First-principles data

r2SCAN run on Cu4Al in I4/m, face: (1 2 0), element: Al finished: surface energy of the lowest termination of (120) = 1.81 J/m²